DFT results

a learned potential, in random cells that it relaxed and DFT didn't gives Co2VAl [Fm-3m] an ordering energy by a learned potential of 59 meV per atom.